* Pd3S (space group Cmcm): DFT-PBEsol density of states within about 0.2 eV of the Fermi level 0.383 states/eV per atom
* Y2FeAl4Ge2 (space group I4/mmm): OFR2 density of states within about 0.2 eV of the Fermi level 0.415 states/eV per atom
* ScAlSi2 (space group P-3m1): PBEsol+SOC density of states within about 0.2 eV of the Fermi level 0.271 states/eV per atom
* Mo2Al2C (space group P63/mmc): DFT (LDA) density of states within about 0.2 eV of the Fermi level 0.393 states/eV per atom
* Sc4RuCo (space group I422): DFT (r2SCAN) density of states within about 0.2 eV of the Fermi level 0.925 states/eV per atom
* IrAg7 (space group Fm-3m), at 9 GPa: r2SCAN+rVV10 density of states within about 0.2 eV of the Fermi level 0.366 states/eV per atom
* rutile vanadium(IV) oxide: revTPSS density of states within about 0.2 eV of the Fermi level 0.471 states/eV per atom, spin polarisation near the Fermi level 99.75 %, largest spin moment on one atom 1.043 μB
* tantalum disilicide (space group Cmcm): OFR2 density of states within about 0.2 eV of the Fermi level 0.391 states/eV per atom